At the CCSD(T)//ωB97X-D3(BJ) level, vapor-phase C2HF3 splitting into neutral CF2 and CHF fragments (parent molecule: trifluoroethylene) (remark: not checked against measurements) shows an energy required to break the bond at T = 0 K of 4.53 eV.
At the B2GP-PLYP-D3(BJ)//ωB97X-D3(BJ) level, the gas-phase dissociation GeMe(SiH3) → GeMe + SiH3 (remark: not checked against measurements) shows an energy required to break the bond at T = 0 K of 2.39 eV.
At the ωB97M-V//ωB97X-D3(BJ) level, the gas-phase dissociation RuCp(SiH3)(CO) → RuCp(SiH3) + CO (remark: not checked against measurements; far from the other functionals) shows an energy required to break the bond at T = 0 K of 2.65 eV.
According to r²SCAN-D4//ωB97X-D3(BJ), the gas-phase dissociation Ta(NtBu)(NMe2) → Ta(NtBu) + NMe2 (remark: not checked against measurements) has an energy required to break the bond at T = 0 K of 3.75 eV.
According to ωB97M-V//ωB97X-D3(BJ), the gas-phase dissociation CrCl2 → CrCl + Cl (remark: not checked against measurements) has an energy required to break the bond at T = 0 K of 3.81 eV.
According to ωB97M-V//ωB97X-D3(BJ), the gas-phase dissociation ZrPhCl3 → ZrCl3 + Ph (remark: not checked against measurements) has an energy required to break the bond at T = 0 K of 3.41 eV.
According to B2GP-PLYP-D3(BJ)//ωB97X-D3(BJ), the unimolecular decomposition of TaF5(OH2)(g) to TaF4(OH2)(g) and F(g) (remark: not checked against measurements) has an energy required to break the bond at T = 0 K of 6.29 eV.
At the r²SCAN-D4//ωB97X-D3(BJ) level, the gas-phase dissociation triaz → (CH3)2CHNNN + iPr (parent molecule: the neutral radical of the 1,3-diisopropyltriazenido ligand) (remark: not checked against measurements) shows an energy required to break the bond at T = 0 K of 0.53 eV.
At the PBE0-D3(BJ)//ωB97X-D3(BJ) level, the unimolecular decomposition of AsFCl(g) to AsCl(g) and F(g) (remark: not checked against measurements) shows an energy required to break the bond at T = 0 K of 4.28 eV.
At the ωB97M-V//ωB97X-D3(BJ) level, the unimolecular decomposition of RhOI(g) to RhO(g) and I(g) (remark: not checked against measurements) shows an energy required to break the bond at T = 0 K of 2.11 eV.
According to CCSD(T)//ωB97X-D3(BJ), the gas-phase dissociation Te(SiMe3)F → TeF + SiMe3 (remark: not checked against measurements) has an energy required to break the bond at T = 0 K of 2.81 eV.
According to r²SCAN-D4//ωB97X-D3(BJ), the gas-phase dissociation SiCl(OH) → Si(OH) + Cl (remark: not checked against measurements) has an energy required to break the bond at T = 0 K of 4.62 eV.
According to CCSD(T)//ωB97X-D3(BJ), the unimolecular decomposition of WHCl4(g) to WCl4(g) and H(g) (remark: not checked against measurements) has an energy required to break the bond at T = 0 K of 1.91 eV.
At the CCSD(T)//ωB97X-D3(BJ) level, the unimolecular decomposition of GeHI2(g) to GeI2(g) and H(g) (remark: not checked against measurements) shows an energy required to break the bond at T = 0 K of 1.50 eV.
According to B2GP-PLYP-D3(BJ)//ωB97X-D3(BJ), the gas-phase dissociation RhCp(thf) → RhCp + THF (thf: tetrahydrofuran) (remark: not checked against measurements) has an energy required to break the bond at T = 0 K of 0.85 eV.
At the ωB97M-V//ωB97X-D3(BJ) level, the gas-phase dissociation TiCp(NMe2) → Ti(NMe2) + Cp (remark: not checked against measurements; a ground state's spin is unsure) shows an energy required to break the bond at T = 0 K of 4.37 eV.